Computed values

Compound	Space group	Functional	Remark	Energy relative to the P-31m ordering [meV per atom]
CoNiCl6	R3m, No. 160	r2SCAN+rVV10	doubtful: it includes the strain energy of another functional's geometry	1.149
TiVS2	P312, No. 149	r2SCAN-L	doubtful: it includes the strain energy of another functional's geometry	-3.055
CsMnFeO6	P312, No. 149	MS0	doubtful: it includes the strain energy of another functional's geometry	6.011